Crystal	Symmetry	Theory	Formation energy [eV per atom]
BaSr2SbN	P4/mmm	r2SCAN+rVV10	-1.11